DFT results

crystal	system	theory	remark	indium-115 quadrupolar coupling C_Q [MHz]	η (EFG)
non-crystalline InGaZnO<sub>4</sub> formed by cooling at 270 kelvin per picosecond	In atom (bonded to 5 O and 1 H; to 5 O without the defect; 1.87 Å from the defect) at interstitial H (charge -1; as H on metal; nearest metals Zn at 1.7 Å, In at 1.9 Å, Zn at 2.6 Å, Ga at 2.8 Å and Ga at 3.0 Å)	DFT (r2SCAN)	such values missed their lab check, which had only other elements; a learned potential made the glass; usually not the lowest form at this charge	203	0.36